At the hybrid DFT (HSE06) level, N on Si's site with added H near the interface of pseudomorphic Si0.75Ge0.25 on Si(001) (7.9 Å from interface 1 on the Si0.75Ge0.25 side) (remark: one site in one model; not checked against measurements) shows an energy released on binding a free H atom, with the defect in charge state +1 both before and after of 2.20 eV and an energy released on binding a free H atom, with the defect in charge state -1 both before and after of 2.04 eV.
According to HISS, V_Ga + H near the Si3N4/Al0.25Ga0.75N interface (polar faces) (cation-polar (0001) Al0.25Ga0.75N/Si3N4 interface #1, site 3.2 Å into Al0.25Ga0.75N) (remark: one site in one model; a broken-symmetry spin state; not checked against measurements) has an energy released on binding a free H atom, with the defect in charge state +1 both before and after of 4.81 eV.
At the hybrid DFT (HSE06) level, substitutional magnesium (Mg_Ga) with additional hydrogen near the a-HfO2/a-InGaZnO4 heterointerface (within non-crystalline InGaZnO4, 3.1 Å from interface no. 1) (remark: one site in one model; its depth differs with its charge; not checked against measurements) shows an energy released on binding a free H atom, with the Fermi level at the valence-band maximum of amorphous InGaZnO4 of 5.98 eV and an energy required to remove the H atom to a free atom, with the Fermi level at midgap of amorphous InGaZnO4 of 4.67 eV.
At the hybrid DFT (HSE06) level, substitutional tungsten (W_Zn) with additional hydrogen near the a-Al2O3/a-InGaZn4O7 heterointerface (within non-crystalline Al2O3, 0.0 Å from interface no. 1) (remark: one site in one model; the passivant doesn't stay bonded at the defect; its depth differs with its charge; not checked against measurements) shows an energy released on binding a free H atom, with the defect in charge state +4 both before and after of 2.68 eV, an energy released on binding a free H atom, with the defect in charge state +3 both before and after of 2.38 eV, an energy released on binding a free H atom, with the defect in charge state +1 both before and after of 1.61 eV, an energy released on binding a free H atom, with the Fermi level at the valence-band maximum of amorphous InGaZn4O7 of 4.50 eV, an energy required to remove the H atom to a free atom, with the Fermi level at midgap of amorphous InGaZn4O7 of 3.26 eV and an energy released on binding a free H atom, with the Fermi level at the conduction-band minimum of amorphous InGaZn4O7 of 2.38 eV.
At the hybrid DFT (HSE06) level, an O vacancy with added H near the interface of SiO2 on GaN(1-100) (0.7 Å into the amorphous SiO2 from interface 1) (remark: one site in one model; the passivant doesn't stay bonded at the defect; its depth differs with its charge; not checked against measurements) shows an energy released on binding a free H atom, with the defect in charge state +2 both before and after of 3.17 eV.
At the hybrid DFT (HSE06) level, an O vacancy complexed with added hydrogen near the interface of a HfO2 film with its Si(001) substrate (a-HfO2, 2.7 Å from interface 1 = upper Si(001) surface in contact with HfO2) (remark: one site in one model; a nearby site is lower; a lower state of another sort isn't counted; a lower structure may be missing; the passivant doesn't stay bonded at the defect; includes a wider rearrangement of the stack; its depth differs with its charge; not checked against measurements) shows a BE relative to gas-phase atomic H (EF − EV = 0 in Si, positive = favorable binding) of 2.87 eV.